crystal  space group  system  functional  remark  result
ZnInGaO$_4$  R3m, no. 160  arsenic-on-zinc substitution, using elemental reference phases for the atomic chemical potentials  r2SCAN with HSE06 band edges  an unsure finite-size correction; not checked against measurements  formation energy with Fermi level in mid gap -0.40 eV; most stable charge with Fermi level in mid gap 3 e
Si(100)-(2×1):H with one H bonded to each Si of every dimer  -  gain peak (mostly the rock of CH3 bonded to N; the higher in wavenumber of 2 such) in the infrared difference spectrum (after less before, reacting groups only, field normal to the surface, 20 cm-1 line width) of the step Si-H* + Hf(NEtMe)4 → Si-NEtMe* + HfH(NEtMe)3, computational cell 1.2 nm² in area  r2SCAN+rVV10  not checked against measurements; this method's intensities are noisy on Si and Ge, and weak ones by twofold or more; the product may have lower forms  infrared intensity gained (per cell, as that of one line of the same height) 4.4 km/mol
bare TiN(100) against amorphous SiO$_2$ terminated by 4.1 OH per nm²  -  initial uptake of trimethylindium after the inhibitor (dimethylamino)trimethylsilane (100 Pa; a layer with a one-molecule gap in each cell wherever it stays), precursor pressure of 10 Pa  transition-state theory on optB88-vdW//r2SCAN+rVV10 (no better than guessing on published processes)  r2SCAN+rVV10 missed its lab check on sticking probabilities; first steps on ideal surfaces, not a film's selectivity; one patch of a glass that a learned potential made; the limits are for a further step that takes 1 s or no time; the slab has a lower form; this approach missed its lab check on selectivity; uptake on SiO2 may be too high  lower limit of log10 of the uptake rate on TiN(100) over that on SiO2 (150 °C) -0.9; lower limit of log10 of the uptake rate on TiN(100) over that on SiO2 (250 °C) -3.1; upper limit of log10 of the uptake rate on TiN(100) over that on SiO2 (150 °C) 5.6; upper limit of log10 of the uptake rate on TiN(100) over that on SiO2 (250 °C) 5.6
Ge-I  -  interstitial vanadium, M$_{tot}$ = 3 μ_B at q = +2, M$_{tot}$ = 4 μ_B at q = +1  HSE06 hybrid DFT  such values missed their lab check  emission width at 0 K (electron capture at charge +2) 0.04 eV; emission width at 0 K (hole capture at charge +1) 0.04 eV
the reaction SiCl3CH2CHCH2* → CH2CHCH2* + SiCl3* on Si-terminated IrSi(011) (axes b < a < c)  -  -  RPBE//rev-vdW-DF2  -  activation barrier from the adsorbed reactant 1.59 eV; energy of the transition state relative to the gas-phase reactant 1.50 eV
gas-phase reaction Si(NMe2)3(NSi2H6) → Si(NMe2)3 + NSi2H6  -  NSi2H6: disilylamido  a collision-limit estimate on CCSD(T)//PBE0-D3(BJ)  not checked against measurements  log10 of an upper bound on the high-pressure rate constant in s⁻¹ (200 °C) -34.4; log10 of an upper bound on the high-pressure rate constant in s⁻¹ (300 °C) -24.7; log10 of an upper bound on the high-pressure rate constant in s⁻¹ (400 °C) -17.9
the gas-phase dissociation VOF2 → VOF + F  -  -  CCSD(T)//ωB97X-D3(BJ)  not checked against measurements; some of this molecule's thresholds have a large triples correction  bond dissociation energy at 0 K 5.83 eV
KAu3Sn3  Pmmn  r2SCAN structure, axes a < b < c  LAK  -  ballistic conductance per area (across the (111) plane) 0.380 ×10¹⁵ S/m²
Br + Au system (two neutral atoms in free space)  -  lowest electronic state found, head-on collision, vs. center-of-mass energy  scalar-relativistic MP2  not checked against measurements; less sure, as one determinant describes the pair poorly  distance of closest approach (at 1000 eV) 0.699 Å; distance of closest approach (at 3000 eV) 0.513 Å
amorphous mixed oxide of indium, gallium and zinc in the atomic proportions 4:2:3  -  O atom (bonded to 1 In, 1 Ga and 2 Zn at 1.84 to 2.28 Å), defect-free, melt-quenched sample 1  LAK on r2SCAN geometries  such values missed their lab check; a learned potential made the glass  quadrupole coupling C_Q of ¹⁷O 4.04 MHz
Mo  Im-3m  B migration by the interstitial mechanism, under 1 bar each of B2H6 and H2, as if the solution stayed dilute and no compound formed  RPBE + harmonic transition-state theory on rescaled r2SCAN geometries and vibrations  the same calculation in r2SCAN missed its lab check on diffusivities; beyond the dilute limit, so only a formal value  log10 of the permeability in atoms/(m s) (800 °C) 15.2
amorphous mixed oxide of indium, gallium and zinc in the atomic proportions 3:1:2  -  O atom (neighbours Zn at 2.00 Å (which has 4 O), Zn at 2.05 Å (4 O), In at 2.11 Å (5 O), In at 2.20 Å (5 O); 2.52 Å from the defect) at interstitial H (charge 0; as H on metal; nearest metals Zn at 1.9 Å, In at 2.1 Å, In at 2.4 Å, Zn at 2.8 Å and In at 3.3 Å)  HSE06 on r2SCAN geometries  a learned potential made the glass; the structure isn't a minimum in HSE06; this form is never the stable one in HSE06  net s spin on the atom (in its PAW sphere) 0.004 electrons; net p spin on the atom (in its PAW sphere) 0.098 electrons
monoclinic HfO$_2$  -  lanthanum-on-hafnium substitution, M$_{tot}$ = 1 μ_B at q = 0, M$_{tot}$ = 0 μ_B at q = -1  r2SCAN meta-GGA  the host also self-traps holes; from an extrapolated curve; such barriers missed their lab check, and real ones can be far lower  classical capture barrier from the configuration-coordinate curves (hole capture at charge -1) 0.12 eV; Marcus capture barrier (hole capture at charge -1) 0.16 eV
β-Si$_3$N$_4$(0001) with NH$_2$ and NH coverages of 6.0 and 6.0 nm⁻²  -  loss peak (mostly the bend of NH bonded to two Si) in the infrared difference spectrum (after less before, reacting groups only, field normal to the surface, 20 cm-1 line width) of the step N-H* + Hf(OMe)4 → N-Hf(OMe)3* + MeOH, computational cell 1.5 nm² in area  r2SCAN+rVV10  such values missed their lab check in r2SCAN+rVV10; the product may have lower forms  harmonic wavenumber 1229 cm-1
C$_2$H$_4$ bound to hydroxylated α-Al$_2$O$_3$(0001), areal density of bridging OH 15.3/nm²  -  molecular adsorption, coverage 0.73 nm⁻²  rev-vdW-DF2//r2SCAN+rVV10  not checked against measurements  adsorption energy (negative if bound) -0.28 eV
transfer of CH$_3$ from adsorbed Si(CH$_3$)$_2$(OC(CF$_3$)(CHC(CF$_3$)(O))) to the Ir(111) surface to leave adsorbed Si(CH$_3$)(OC(CF$_3$)(CHC(CF$_3$)(O)))  -  -  harmonic transition-state theory on r2SCAN+rVV10//rev-vdW-DF2  the same calculation in rev-vdW-DF2 missed its lab check on barriers  log10 of the forward rate constant in s⁻¹ (200 °C) 8.6; log10 of the forward rate constant in s⁻¹ (300 °C) 9.3; log10 of the forward rate constant in s⁻¹ (400 °C) 9.7; log10 of the backward rate constant in s⁻¹ (300 °C, per site at unit coverages) 4.6
Xe + Ta system (two neutral atoms in free space)  -  lowest-energy electronic state found  scalar-relativistic r2SCAN  -  energy of the next electron configuration found above the lowest (1.2 Å apart) 0.62 eV; energy of the next electron configuration found above the lowest (1.3 Å apart) 0.22 eV; energy of the next electron configuration found above the lowest (1.4 Å apart) 0.09 eV; energy of the next electron configuration found above the lowest (1.5 Å apart) 0.14 eV; energy of the next electron configuration found above the lowest (1.6 Å apart) 0.13 eV; energy of the next electron configuration found above the lowest (1.8 Å apart) 0.12 eV
Ru(0001) surface with a 1/4 ML p(2×2) oxygen adlayer in hcp hollow sites  -  C atom (in C2H5; bonded to 3 H and C) of the adsorbed product of the step ZnEt2 → ZnEt* + Et*, adsorbed at an areal density of 0.99/nm²  r2SCAN+rVV10  the product may have lower forms  shortest bond length C-H 1.09 Å; longest bond length C-H 1.13 Å; bond length C-C 1.51 Å; height above the adsorbate-free surface's top heavy atom 1.5 Å
Si(001)-(2×1)-Cl surface  -  reaction GeH2(g) + Cl* → GeH2Cl* (insertion in a surface bond) at a surface Ge atom next to Ge, slab model with a 2.36 nm² lateral cell  ωB97M-V//r2SCAN+rVV10 with a CCSD(T) cluster correction  not checked against measurements  adsorption energy before reaction (negative if bound) -0.44 eV; reaction energy (from the separated reactants to the product) -2.23 eV
Ru(0001), with a full layer of H in fcc hollows versus methylated amorphous SiO2 (a model of SiOCH), with 2.8 Si-CH3 and 1.4 OH per nm²  -  initial uptake of bis(ethylcyclopentadienyl)ruthenium with no inhibitor, precursor at 10 Pa  transition-state theory on optB88-vdW//r2SCAN+rVV10 (no better than guessing on published processes)  r2SCAN+rVV10 missed its lab check on sticking probabilities; first steps on ideal surfaces, not a film's selectivity; one patch of a glass that a learned potential made; the slab may have a lower form; this approach missed its lab check on selectivity; uptake on H-covered Ru may be too high; uptake on SiOCH may be too high  log10 of the uptake rate on H-covered Ru over that on SiOCH (250 °C) 2.8; log10 of the uptake rate on H-covered Ru over that on SiOCH (350 °C) 1.6
CCN(a) → CN(a) + C(a), CoSi(100), Co/Si termination  -  -  rev-vdW-DF2  not checked against measurements; the surface itself rearranges  reaction energy (each species adsorbed separately) 0.60 eV
LaOs$_2$  P6$_3$/mmc, no. 194  geometry optimized at the r²SCAN level  LAK + Boltzmann transport with a constant relaxation time  the same calculation in r2SCAN missed its lab check on Hall coefficients for a constant mean free path; a component's sign depends on the scattering that is assumed  ordinary weak-field Hall coefficient at 295 K (negative if electron-like) (field along a) 2.01 ×10⁻¹⁰ m³/C; ordinary weak-field Hall coefficient at 295 K (negative if electron-like) (field along c) -3.22 ×10⁻¹⁰ m³/C; ordinary weak-field Hall coefficient at 295 K (negative if electron-like) (averaged over directions) 0.265 ×10⁻¹⁰ m³/C
Si-doped orthorhombic Pbcn HfO$_2$ with 6.25% of cation sites doped  -  in-plane cell vectors of the polar phase's (111) plane scaled by +2% biaxial strain, own orientation of lowest energy, one special quasi-random Hf$_{30}$Si$_2$O$_{64}$ cell  HSE06 on r2SCAN+rVV10 geometries  not checked against measurements; the polar phase is strongly distorted  highest filled level relative to the polar Pca21 film's (aligned at the anions) -0.17 eV; lowest empty level relative to the polar Pca21 film's (aligned at the anions) 0.18 eV
gas-phase reaction Ag(acnac) → Ag + acnac  -  acnac: 4-methylamino-3-penten-2-onato  a collision-limit estimate on PBE0-D3(BJ)  not checked against measurements  log10 of an upper bound on the high-pressure rate constant in s⁻¹ (200 °C) -5.2; log10 of an upper bound on the high-pressure rate constant in s⁻¹ (300 °C) -1.3; log10 of an upper bound on the high-pressure rate constant in s⁻¹ (400 °C) 1.4